Compound	Case	Method	Remark	Electronic contribution to the reaction energy [eV]	ΔrG at 200 °C, pi = 1 bar for every gas [eV]	ΔrG at 300 °C, pi = 1 bar for every gas [eV]	ΔrG at 400 °C, pi = 1 bar for every gas [eV]
the reaction MoCp(CO)2(NO)(g) + 11/16 CH3CH2OH(g) → Mo(s) + 7/8 CpH(g) + 1/8 CH2CHCCH(g) + 11/16 CH3CHO(g) + 3/2 CO2(g) + 5/8 HCN(g) + 3/16 N2(g)	-	optB88-vdW//rev-vdW-DF2	this method missed its lab check, putting depositions too far uphill	0.27	-1.43	-1.75	-2.07
the reaction WO2Cl2(g) + 3/2 Si2H6(g) → W(s) + SiCl2(g) + 2 SiO(g) + 9/2 H2(g)	-	optB88-vdW//rev-vdW-DF2	this method missed its lab check, putting depositions too far uphill	3.16	-0.04	-0.65	-1.26
reaction Ni(acac)2(g) + 8 H2O2(g) → Ni(s) + 10 CO2(g) + 15 H2(g)	acac: acetylacetonate	r²SCAN+rVV10//rev-vdW-DF2	this method missed its lab check, putting depositions too far uphill	-18.21	-30.29	-32.19	-34.11
reaction TiCpCl3(g) + 7/4 Si2H6(g) → TiSi2(s) + CpH(g) + 3/2 SiCl2(g) + 19/4 H2(g)	-	r²SCAN+rVV10//rev-vdW-DF2	this method missed its lab check, putting depositions too far uphill	3.07	0.35	-0.17	-0.68
net process consuming one RhF6(g) and 3/2 Al(CH3)3(g) and producing 3/4 Al(CH3)2F(g), 3/4 AlF3(g) and 3 CH3F(g) per atom of solid Rh deposited	-	optB88-vdW//rev-vdW-DF2	this method missed its lab check, putting depositions too far uphill	-9.76	-10.86	-11.10	-11.34
reaction 3 Ni(iPr-amd)2(g) + AlCl3(g) + 3/2 H2(g) → Ni3Al(s) + 3 HiPr-amd(g) + 3 CH3CHCH2(g) + 3 CH3CCH(g) + 3 CH3CN(g) + 3 HCl(g) + 3 NH3(g)	HiPr-amd: N,N'-diisopropylacetamidine, iPr-amd: N,N'-diisopropylacetamidinate	RPBE//rev-vdW-DF2	this method missed its lab check, putting depositions too far uphill	4.84	-6.60	-8.78	-10.93
reaction Ru(chd)(CO)3(g) + AlH(CH3)2(g) → RuAl(s) + 1/2 chd(g) + 1/2 C6H6(g) + 3 CO(g) + 2 CH4(g)	chd: 1,3-cyclohexadiene	RPBE//rev-vdW-DF2	this method missed its lab check, putting depositions too far uphill	-0.79	-3.25	-3.74	-4.22
reaction MoOCl4(g) + 7 SiHCl3(g) → MoSi2(s) + 4 SiCl4(g) + SiCl3OH(g) + 6 HCl(g)	-	r²SCAN+rVV10//rev-vdW-DF2	this method missed its lab check, putting depositions too far uphill	-0.18	-1.62	-1.92	-2.22
reaction 5 Mo((CH3)3CN)2(N(CH3)2)2(g) + 3 SiH3CH3(g) → Mo5Si3(s) + 10 CH3C(CH2)CH3(g) + 3 CH3NCH2(g) + 17 HCN(g) + 28 H2(g)	-	RPBE//rev-vdW-DF2	this method missed its lab check, putting depositions too far uphill	32.15	-8.49	-15.49	-22.54
reaction Co(iPr-dad)2(g) + Si2H6(g) → CoSi2(s) + 4 CH3CCH(g) + 4 HCN(g) + 9 H2(g)	iPr-dad: 1,4-diisopropyl-1,4-diazabutadiene	r²SCAN+rVV10//rev-vdW-DF2	this method missed its lab check, putting depositions too far uphill	15.97	3.46	1.29	-0.89
reaction Co(CH2CHCH2)(CO)3(g) + 1/2 CH3CH2OH(g) → Co(s) + 3/2 CH2CCH2(g) + 1/2 CH3CHO(g) + 3/2 CO2(g)	-	RPBE//rev-vdW-DF2	this method missed its lab check, putting depositions too far uphill	1.06	-0.39	-0.66	-0.92
reaction 2 Ni(PF3)4(g) + 27 Al(CH3)3(g) + 57/2 H2(g) → Ni2Al3(s) + 24 Al(CH3)2F(g) + 33 CH4(g) + 8 PH3(g)	-	RPBE//rev-vdW-DF2	this method missed its lab check, putting depositions too far uphill	-47.87	-49.74	-50.72	-51.58
reaction 1/3 [CuCl]3(g) + 1/4 (CH3)2NNH2(g) → Cu(s) + 1/4 CH2NH(g) + 1/4 HCN(g) + HCl(g)	-	optB88-vdW//rev-vdW-DF2	this method missed its lab check, putting depositions too far uphill	0.34	-0.37	-0.49	-0.61
reaction Ni(iPr-dad)2(g) + 1/3 Si3H8(g) → NiSi(s) + 2 iPr-dad(g) + 4/3 H2(g)	iPr-dad: 1,4-diisopropyl-1,4-diazabutadiene	optB88-vdW//rev-vdW-DF2	this method missed its lab check, putting depositions too far uphill	-0.14	-1.77	-2.08	-2.39